Calculated properties

ordered Mg₀.₂₅Cd₀.₅Zn₀.₂₅S₀.₇₅Te₀.₂₅ (Pm) | HSEsol (remark: doubtful: it includes the strain energy of another functional's geometry) | E_mix (ref. Cd₃ZnS₃Te and Mg₃ZnS₃Te, both Pm): 5.891 meV per atom